DFT results

| Formula | Method | Remark | Segregation energy, E_seg, with respect to the most stable bulk site in W (negative for attraction) [eV] |
|---|---|---|---|
| F diffusion along the Σ19 (116)[1-10] symmetric tilt grain boundary in bcc W | r2SCAN | this method missed its lab check | -3.92 |